| Compound | Case | Functional | Remark | Nb–I distance in the transition state, breaking bond [Å] | net Bader charge of the adsorbate at the transition state [e] | ZPE correction to E_a,fwd [eV] |
|---|---|---|---|---|---|---|
| the reaction NbI5* → NbI4* + I* on Si-terminated NbSi2(10-12) precovered with 3.3 N(CH3)2 per nm² | 1.53 nm² cell | rev-vdW-DF2 | the barrier may be too high, as the path starts above the reactants' lowest state; the saddle has no imaginary mode on a rigid slab; the surface itself rearranges; the layer rearranges into a higher form than its reference, and a lower one may exist; the search may have missed a lower arrangement of the layer | 3.59 | -0.87 | -0.01 |